DFT results

compound & symmetry & system & functional & remark & substitution energy [eV] \\
\hline
NbNa$_3$S$_2$Se$_2$ & Fmm2 & Sb on the Se site, 1 in 8 & r²SCAN & doubtful: it includes the strain energy of another functional's geometry & 2.96 \\
CuRh$_5$Ti$_4$ & P4/mmm & Co on the Cu site, 1 in 4 & PBEsol & - & 0.87 \\
Heusler FeCo2Ge & Fm-3m & Si substituting for Co, 1 in 16 & SevenNet-0 (machine-learned potential) & - & 1.23 \\
Ti$_5$MgN$_6$ & C2/m & Sn on the Ti site (site 1 of 3), 1 in 15 & BEEF-vdW & doubtful: it includes the strain energy of another functional's geometry & 6.15 \\
SnCdCu$_2$S$_2$Se$_2$ & Fmm2 & Bi on the Se site, 1 in 8 & r²SCAN & - & 1.93 \\
Ca$_3$Sb$_2$S$_4$Te$_2$ & R-3m & P on the S site (next to 3 Ca and 3 Sb), 1 in 16 & HSE06+D3(BJ) & doubtful: the run may have ended in a false, metastable or unconverged electronic or spin state & 2.23 \\
AgCuHgSiSe4 & I-4 & Ga substituting for Hg, 1 in 4 & r2SCAN+D3(BJ)-ATM & - & 0.03 \\
NbHf$_3$C$_4$ & Cmmm & O on the C site (next to 4 Hf and 2 Nb), 1 in 16 & r²SCAN & - & -3.50 \\
Pd$_2$RuTa & P4/mmm & Mn on the Ru site, 1 in 8 & MACE-MPA-0 (machine-learned potential) & - & 0.28 \\
La2Ag3InAl4 & P-4m2 & Au substituting for Ag (5-fold site), 1 in 12 & PET-OMAD-S (machine-learned potential) & - & -1.16 \\
Cu$_7$Ag & P2/m & Li on the Cu site (site 5 of 5), 1 in 28 & r²SCAN & - & -0.22 \\
GaPd$_2$La & R-3m & Al on the Ga site, 1 in 8 & BEEF-vdW & doubtful: it includes the strain energy of another functional's geometry & -0.17 \\